We ran r2SCAN on Li2PbMgCl6 (R3) and found that its 6s orbital population per Pb atom (occupied states) is 2.0, its Pb 6s-band center vs. VBM (occupied states) is -5.73 eV, its 6p orbital population per Pb atom (occupied states) is 1.2, its 3p orbital population per Cl atom (occupied states) is 5.7 and its Cl 3p-band center vs. VBM (occupied states) is -1.76 eV.

We ran r2SCAN+rVV10 on Rb2KCaCl5 (Immm) and found that its E_hull is 74 meV/atom, its cohesive energy of the solid is 3.68 eV per atom and its mass density is 2.37 g/cc.

We ran r2SCAN+rVV10 on Ba₈Bi₃PBr₄ (R3̄m) and found that its 5p orbital population per Ba atom (occupied states) is 6.0, its Ba 5p-band center vs. VBM (occupied states) is -13.49 eV, its 6s orbital population per Bi atom (occupied states) is 1.8, its Bi 6s-band center vs. VBM (occupied states) is -9.09 eV, its 6p orbital population per Bi atom (occupied states) is 5.0 and its Bi 6p-band center vs. VBM (occupied states) is -0.58 eV.

We ran r2SCAN+U on Fe₂WO₆ (Pnnm) and found that its electric field gradient V_zz at Fe is 2.38 ×10²¹ V/m², its EFG asymmetry (Fe) is 0.73, its electric field gradient V_zz at W is -27.0 ×10²¹ V/m² and its EFG asymmetry (W) is 0.44.

We ran r2SCAN on La3GdZr4O14 (R-3m) and found that its net magnetic moment μ is 0.32 μB per atom.

We ran r2SCAN+U+rVV10 on Cs₂NaVBr₆ (Fm3̄m) and found that its m_e* (DOS) is 3.8 mₑ, its 300 K effective density of conduction-band states N_C is 1.9e+20 cm^-3, its E(next same-spin CB) − E(lowest CB) is 1.10 eV, its energy of the opposite-spin conduction band minimum above the CBM is 1.22 eV, its hole effective mass m_p* is 5.0 mₑ and its valence band DOS mass is 5.3 mₑ.

When NiZrSnSe3 (Cmcm) is calculated with r2SCAN+rVV10, the magnitude of the Zr quadrupole coupling constant is 19.5 MHz, the position of the highest-frequency peak in the zirconium NQR spectrum is 5.78 MHz, the electric field gradient V_zz at Sn is -18.5 ×10²¹ V/m² and the EFG asymmetry (Sn) is 0.98.

We ran r2SCAN on La₃Au₃Si₂ (Cmcm) and found that its C_abs/V of a small sphere in water (400–700 nm) is 20 μm²/μm³ and its C_abs/V of a small sphere in water (700–1350 nm) is 5.3 μm²/μm³.

We ran r2SCAN on Ag₂Au₇Ge₂ (Immm) and found that its free-carrier plasma frequency is 5.59 eV, its rms electron group velocity at E_F is 8.60 ×10⁵ m/s, its electrical resistivity times electron MFP is 14.3 ×10⁻¹⁶ Ω m², its lowest free-carrier plasma energy is 5.56 eV, its largest principal plasma frequency is 5.65 eV and its ρλ product along the best axis is 14.1 ×10⁻¹⁶ Ω m².

We ran r2SCAN on TaW₂Mo (Pmmm) and found that its formation energy per atom is -0.11 eV per atom.

We ran r2SCAN on MnGa₂ (P4/mmm) and found that its magnitude of the Ga quadrupole coupling constant is 64.1 MHz and its position of the highest-frequency peak in the gallium NQR spectrum is 34.3 MHz.

We ran r2SCAN on AgPdBrF₂ (Cmcm) and found that its atomic volume is 16.6 A^3/atom.

When NbNiPt14 (P4/mmm) is calculated with r2SCAN, the Fermi-level density of states is 1.12 per eV per atom.

When C12H16FeN2O8 (P-1) is calculated with HSE06, the calculated band-gap energy is 2.18 eV.

We ran r2SCAN on La₃Mg₄Ni₄ (Immm) and found that its 5d orbital population per La atom (occupied states) is 2.7, its La 5d-band center vs. E_F (occupied states) is -1.97 eV, its 4f orbital population per La atom (occupied states) is 0.2, its La 4f-band center vs. E_F (occupied states) is -1.29 eV, its 3d orbital population per Ni atom (occupied states) is 9.0 and its Ni 3d-band center vs. E_F (occupied states) is -1.62 eV.

We ran r2SCAN+rVV10 on BiTeI (P6₃mc) and found that its valence-band hole effective mass within the ab plane is 0.88 mₑ and its c-axis hole mass m_h,c is 0.90 mₑ.

We ran r2SCAN on NiAuIn₂ (P3̄m1) and found that its magnitude of the In quadrupole coupling constant is 216 MHz and its position of the highest-frequency peak in the indium NQR spectrum is 36.0 MHz.

When YbGa₄ (C2/m) is calculated with r2SCAN, the Fermi-level density of states is 0.24 per eV per atom.

When ordered Rb₁.₅Na₀.₅PaTe₃ (C2/m) is calculated with HSE06, the calculated band-gap energy is 2.53 eV.

When Ta2W2O11 (C2) is calculated with r2SCAN, the electron effective mass along the b axis is 0.96 mₑ and the electron effective mass m_e* at 5° from a is 5.8 mₑ.

When Li₅TcO₅ (C2/m) is calculated with r2SCAN, the average electron effective mass is 2.20 mₑ.

When ordered YAu₂Ga₁.₅Al₀.₅ (P4̄m2) is calculated with r2SCAN, the resistivity–mean free path product along the worst axis is 14.4 ×10⁻¹⁶ Ω m².

When 119Sn Mössbauer spectroscopy of CaSnRuO₆ (P3̄1c) is calculated with r2SCAN, the isomeric shift of Sn referred to CaSnO₃ or SnO₂ is 0.28 mm/s, the quadrupolar splitting for Sn is -0.43 mm/s, the electric field gradient V_zz at Sn is 5.15 ×10²¹ V/m² and the EFG asymmetry (Sn) is 0.00.

When the 119Sn Mössbauer spectrum of BaCdSn2F8 (P2/m) is calculated with r2SCAN+rVV10, the isomeric shift of Sn referred to CaSnO₃ or SnO₂ is 3.58 mm/s, the quadrupolar splitting for Sn is 1.68 mm/s, the electric field gradient V_zz at Sn is -20.3 ×10²¹ V/m² and the EFG asymmetry (Sn) is 0.06.

We ran r2SCAN on Mo₂Cr (P3̄m1) and found that its mean Bader effective charge Q_B of Mo is -0.16 e and its mean Bader effective charge Q_B of Cr is 0.33 e.

When Sc6NiRu (I4/mmm) is calculated with r2SCAN, the volume magnetization μ_0M is 0.28 T and the spin polarisation at the Fermi level is 56 %.

We ran HSE06 on CaS2O7 (P-1) and found that its calculated band-gap energy is 7.68 eV.

When Y₂PtGe₂ (P4/mbm) is calculated with r2SCAN, the density of states at the Fermi energy including spin-orbit interaction is 0.42 per eV per atom.

We ran r2SCAN on MnV₂Se₂S₂ (C2/m) and found that its average electron effective mass is 1.70 mₑ.

We ran r2SCAN+U on CsGdFeO₃ (P2₁/m) and found that its minimum iron–oxygen bond distance d_min is 1.96 Å, its minimum gadolinium–oxygen bond distance d_min is 2.32 Å and its minimum cesium–oxygen bond distance d_min is 3.18 Å.

When La₂Ga₃ (Cmcm) is calculated with r2SCAN, the PDOS(E_F) of lanthanum 5d orbitals per eV per atom of La is 0.71, the PDOS(E_F) of lanthanum 4f orbitals per eV per atom of La is 0.049, the PDOS(E_F) of gallium 4s orbitals per eV per atom of Ga is 0.013 and the PDOS(E_F) of gallium 4p orbitals per eV per atom of Ga is 0.23.

We ran r2SCAN on Ca₂RuGaN (P4/mmm) and found that its bare conduction-electron plasma energy E_p is 4.63 eV, its smallest principal Drude plasma energy ħω_p is 4.11 eV, its ħω of the lowest plasmon is 9.18 eV, its −ε′/ε″ (633 nm) is 0.70, its solar absorptance α_s (opaque) is 33 % and its light transmittance τ_v of a 10 nm layer is 29 %.